Simulation summary

Q: What does phonons at Γ and the response to a field (r2SCAN+rVV10) give for Se4Sn2Zr [Pbam, No. 55]?
A: The ε_static as supplied to AMSET is 24.7 and the ħω_po is 19 meV.

Task: estimate the phonons at Γ and the response to a field (r2SCAN+rVV10) result for Ba4P2Pd [I-42d, No. 122] (temperature: 600, bands: hse06, carriers: electrons, doping: 19).
Answer: ε_static as supplied to AMSET 27.0 and ħω_po 22 meV

Q: What does phonons at Γ and the response to a field (r2SCAN+U) give for mercurous tungstate [C2/c, No. 15] (temperature: 600, bands: hse06, carriers: holes, doping: 19)?
A: The ε_static as supplied to AMSET is 16.0 and the ħω_po is 32 meV.

Q: What does phonons at Γ and the response to a field (r2SCAN+rVV10) give for Ag2GeTe4Zn [Pc, No. 7]?
A: The ε_static as supplied to AMSET is 12.2 and the ħω_po is 19 meV.

Task: estimate the phonons at Γ and the response to a field (r2SCAN+rVV10) result for digallium pentatelluride [Cmc2_1, No. 36] (temperature: 600, bands: hse06, carriers: holes, doping: 19).
Answer: ε_static as supplied to AMSET 37.8 and ħω_po 17 meV

Task: estimate the phonons at Γ and the response to a field (r2SCAN+rVV10) result for GaGe2SbTe6 [P1, No. 1].
Answer: ε_static as supplied to AMSET 19.2 and ħω_po 15 meV

Task: estimate the phonons at Γ and the response to a field (r2SCAN) result for Cu2AgSnP7 [P21/m] (temperature: 600, bands: hse06, carriers: electrons, doping: 19).
Answer: ε_static as supplied to AMSET 17.7 and ħω_po 17 meV

Task: estimate the phonons at Γ and the response to a field (r2SCAN+U) result for Cu2Pd2O3 [I41/amd] (temperature: 900, bands: hse06, carriers: electrons, doping: 19).
Answer: ε_static as supplied to AMSET 11.0 and ħω_po 36 meV